1. GeSc2Te4 (space group I-4m2): r2SCAN effective mass of electrons 0.44 mₑ
2. cubic double perovskite Sr2WCdO6: PBEsol effective mass of electrons 2.11 mₑ
3. Rb2TeCl4Br2 (space group I4/mmm), +1.6% [110] uniaxial strain: PBEsol effective mass of electrons 0.47 mₑ
4. Ga3AlSe3S (space group P3m1): r2SCAN+D3(BJ) effective mass of electrons 0.56 mₑ
5. C6H4Br2O2S (space group Pc), (001) in-plane biaxial strain of +1%: r2SCAN+D3(BJ)-ATM effective mass of electrons 0.99 mₑ
6. Mg2LuSbO6 (space group R3), cell parameters taken from Mg2ScSbO6: WC effective mass of electrons 0.39 mₑ
7. Al2SnSe (space group I-42d): HSE06 effective mass of electrons 0.10 mₑ
8. NO2 (space group P-1), under an applied pressure of 6 GPa: AK13 (remark: doubtful) effective mass of electrons 3.36 mₑ
9. CBrN (space group P4/nmm): LDA effective mass of electrons 0.83 mₑ
10. C14H12Cl6Si2 (space group P-1), under an applied pressure of 1 GPa: rVV10 (remark: doubtful: the cell isn't fully relaxed) effective mass of electrons 1.96 mₑ
11. TeAsI (space group P2_1/m), (100) in-plane biaxial strain of +1.2%: r2SCAN+D3(BJ) effective mass of electrons 0.24 mₑ
12. C26H26S2 (space group P-1), under an applied pressure of 3 GPa: HSE06+D3(BJ) (remark: doubtful: the cell isn't fully relaxed) effective mass of electrons 2.22 mₑ
13. bismuth indium selenide Bi3InSe6 (space group R-3m), R-3m-ordered, unlike-pair fraction 17%: rev-vdW-DF2 effective mass of electrons 0.12 mₑ
14. magnesium lead oxide Mg2PbO4 (space group C2/m): PBEsol effective mass of electrons 0.25 mₑ
15. LaAl4ScO9 (space group Cm): PBEsol (remark: doubtful) effective mass of electrons 0.97 mₑ
16. silver scandium selenide AgScSe2 (space group P3m1), cell parameters taken from AgAlSe2: LDA effective mass of electrons 0.58 mₑ
17. La2CoAlO6 (space group R-3): r2SCAN effective mass of electrons 1.31 mₑ
18. AsSe (space group P2_1/c), +2% [010] uniaxial strain: SCAN effective mass of electrons 0.60 mₑ
19. thallium iridium sulfide TlIrS2 (space group P6_3/mmc), cell parameters taken from CsIrS2: HSE06 effective mass of electrons 0.56 mₑ
20. CuAl2SbSe2 (space group I-4m2): HSE06 effective mass of electrons 0.17 mₑ
21. silver gold aluminum oxide AgAu3Al4O8 (space group R-3m): r2SCAN+D4 effective mass of electrons 0.64 mₑ
22. Kr (space group Im-3m): HSE06+D3 effective mass of electrons 0.53 mₑ; vs measured: Kr (solid, Fm-3m): electron mass 0.5 m_e (from Wannier series of methyl iodide impurity, impurity absorption spectra)
23. BeZn3SeTe3 (space group Amm2): HSE06 effective mass of electrons 0.16 mₑ
24. lanthanum yttrium scandium oxide LaYSc2O6 (space group P4/mmm): r2SCAN effective mass of electrons 0.63 mₑ
25. tin arsenide Sn3As4 (space group P-43m), under an applied pressure of 3 GPa: PBEsol+D3 (remark: doubtful: the gap is so narrow that the bands may be inverted) effective mass of electrons 0.23 mₑ
26. S (space group P3221), +3% biaxial strain in the (11-20) plane: LDA (remark: doubtful: it relaxed to a cell whose proportions differ from the given one's by over 8%) effective mass of electrons 0.44 mₑ
27. barium titanium oxide BaTi2O5 (space group Pnma), +1.6% [010] uniaxial strain: PBEsol effective mass of electrons 2.02 mₑ
28. cesium potassium hafnium sulfide Cs2K2HfS4 (space group C222): HSE06 effective mass of electrons 0.55 mₑ
29. chromium gallium fluoride CrGaF6 (space group P3): PBEsol effective mass of electrons 4.17 mₑ
30. C2H7N3O2 (space group P-1), +2.4% biaxial strain in the (010) plane, other dimensions held: rVV10 effective mass of electrons 3.65 mₑ
31. Cd2Pb2SSe2Te (space group Amm2): PBEsol (remark: doubtful) effective mass of electrons 0.33 mₑ
32. BiInO3 (space group Pna21), +0.8% uniaxial strain along [010]: PBEsol effective mass of electrons 0.93 mₑ